{"compound": "LiSrCuF6", "space_group": "P312", "method": "LDA+U", "maximum local spin moment [μB]": 1.111}
{"compound": "tetragonal WO3", "space_group": "#130", "system": "Ni_{W} center, Ni doping level: 12.5%", "method": "r2SCAN+rVV10", "remark": "doubtful: the cells may differ in a second way, such as a distortion that only some of them made, so their differences needn't come from the stated change", "maximum local spin moment [μB]": 0.879}